- CdSiAs2 in R3m, +2.4% biaxial strain in the (0001) plane, other dimensions held: PET-MAD-S 1.6 (machine-learned potential) energy relative to the unstrained cell 11.64 meV/atom, mean in-plane stress, positive in tension 2.983 GPa
- ZnBa2TeO6 in Fm-3m, -1% biaxial strain parallel to (001): PET-OMAD-S (machine-learned potential) energy relative to the unstrained cell 1.567 meV/atom, mean in-plane stress, positive in tension -1.899 GPa
- GaIn2AsSb2 in P3m1, -1% strain applied along the [1-100] axis: optB88-vdW energy relative to the unstrained cell 0.441 meV/atom, uniaxial stress, positive in tension -0.512 GPa
- Bi2Ni2TiMg in R3m, -2% biaxial strain parallel to (0001): PBEsol energy relative to the unstrained cell 9.219 meV/atom, mean in-plane stress, positive in tension -3.858 GPa
- MnNiF4 in Cmmm, +0.75% biaxial strain in the (100) plane: MACE-MPA-0 (machine-learned potential) energy relative to the unstrained cell 1.119 meV/atom, mean in-plane stress, positive in tension 1.842 GPa
- AlGa6P3As4 in R3m, +1.5% strain applied along the [11-20] axis: PET-OMat-S (machine-learned potential) energy relative to the unstrained cell 1.673 meV/atom, uniaxial stress, positive in tension 1.569 GPa
- MoZr3N4 in Cmmm, +0.75% strain applied along the [010] axis: PET-OMAD-S (machine-learned potential) energy relative to the unstrained cell 1.057 meV/atom, uniaxial stress, positive in tension 3.834 GPa
- MoWTaN3 in R3, +4.5% biaxial strain parallel to (0001): r2SCAN energy relative to the unstrained cell 82.06 meV/atom, mean in-plane stress, positive in tension 26.33 GPa
- ordered Si0.5Ge0.5 in Imm2, +1% biaxial strain parallel to (001): GFN1-xTB (tight binding) energy relative to the unstrained cell 2.157 meV/atom, mean in-plane stress, positive in tension 1.474 GPa
- Zr2SrBaO6 in P4/mmm, +0.75% biaxial strain parallel to (001): rigid-ion Morse (force field) energy relative to the unstrained cell 2.146 meV/atom, mean in-plane stress, positive in tension 3.088 GPa
- cubic spinel zinc indate, +2.4% strain applied along the [001] axis: PET-MAD-S 1.6 (machine-learned potential) energy relative to the unstrained cell 2.877 meV/atom, uniaxial stress, positive in tension 3.134 GPa
- ordered GeS0.2Te0.8 in Cm, +1.2% biaxial strain parallel to (001): PBEsol energy relative to the unstrained cell 1.440 meV/atom, mean in-plane stress, positive in tension 0.885 GPa
- PbVS2 in P63/mmc, -3% biaxial strain parallel to (11-20): rev-vdW-DF2 energy relative to the unstrained cell 22.70 meV/atom, mean in-plane stress, positive in tension -5.976 GPa
- rock-salt CsCl in Fm-3m, +2% uniaxial strain along [110], other dimensions held: revPBE+D3 energy relative to the unstrained cell 1.393 meV/atom, uniaxial stress, positive in tension 0.461 GPa
- β-quartz silicon(IV) oxide, [11-20]–[1-100] shear strain: +3%: Tersoff (force field) energy relative to the unstrained cell 1.460 meV/atom, shear stress 1.092 GPa
- PtPdNi2Ge4 in Pm, +1% biaxial strain in the (001) plane: r2SCAN energy relative to the unstrained cell 1.968 meV/atom, mean in-plane stress, positive in tension 2.142 GPa
- CsCl-type ZnMn, -2.4% biaxial strain parallel to (001): PET-OMat-S (machine-learned potential) energy relative to the unstrained cell -1.213 meV/atom, mean in-plane stress, positive in tension 1.020 GPa
- germanium(II) sulfide, sheet, in-plane εxx = εyy = +1%: BLYP energy relative to the unstrained cell 0.829 meV/atom, mean in-plane stress, positive in tension 0.276 N/m
- lead zirconate titanate 50/50 in Pmm2, under biaxial strain of +2% in the (010) plane, other dimensions fixed: r2SCAN (remark: doubtful: it includes the strain energy of another functional's geometry) energy relative to the unstrained cell 17.23 meV/atom
- clinoenstatite (magnesium metasilicate) in P21/c, +1.6% biaxial strain parallel to (010): r2SCAN energy relative to the unstrained cell 4.024 meV/atom, mean in-plane stress, positive in tension 3.754 GPa
- GaIn2As3 in Cc, [001]–[010] shear strain: +1.5%: PET-MAD-S 1.6 (machine-learned potential) energy relative to the unstrained cell 0.665 meV/atom, shear stress 0.515 GPa
- In2TeSe, sheet, -2% uniaxial strain in its plane, at right angles to a shortest lattice vector: SevenNet-l3i5 (machine-learned potential) energy relative to the unstrained cell 1.597 meV/atom, uniaxial stress, positive in tension -0.656 N/m
- HfSiC2 in P63mc, +1.5% biaxial strain parallel to (0001): PBE energy relative to the unstrained cell 5.815 meV/atom, mean in-plane stress, positive in tension 4.589 GPa
- Pb4SSeTe2 in Pmm2, +1.6% biaxial strain parallel to (010): PBEsol energy relative to the unstrained cell 6.100 meV/atom, mean in-plane stress, positive in tension 1.886 GPa
- CsRb3Cl3I in Pm-3m, -2% strain applied along the [110] axis: SevenNet-l3i5 (machine-learned potential) energy relative to the unstrained cell 0.200 meV/atom, uniaxial stress, positive in tension -0.075 GPa
- In7GaAs6Sb2 in Pm, -0.8% biaxial strain in the (100) plane: PET-OMat-S (machine-learned potential) energy relative to the unstrained cell 1.071 meV/atom, mean in-plane stress, positive in tension -0.714 GPa
- ZnAg2C4N4S4 in C2/c, -1.5% strain applied along the [100] axis: PBEsol energy relative to the unstrained cell 0.425 meV/atom, uniaxial stress, positive in tension -0.414 GPa
- Pb6CdZnSe8 in P2/m, -3% biaxial strain in the (001) plane: PBE energy relative to the unstrained cell 10.45 meV/atom, mean in-plane stress, positive in tension -2.046 GPa
- ordered HgSe0.5Te0.5 in R3m, -2% strain applied along the [0001] axis: PBE energy relative to the unstrained cell 2.305 meV/atom, uniaxial stress, positive in tension -1.015 GPa
- carborundum in P3m1, -1.5% biaxial strain parallel to (0001): PBEsol energy relative to the unstrained cell 9.248 meV/atom, mean in-plane stress, positive in tension -9.545 GPa
- W3Ta4ZrC8 in R3m, under biaxial strain of -2.4% in the (0001) plane, other dimensions fixed: PET-MAD-S 1.6 (machine-learned potential) energy relative to the unstrained cell 25.97 meV/atom, mean in-plane stress, positive in tension -16.29 GPa
- Al3PAs2 in P3m1, +1.2% biaxial strain parallel to (0001): PET-OMAD-S (machine-learned potential) energy relative to the unstrained cell 3.038 meV/atom, mean in-plane stress, positive in tension 1.817 GPa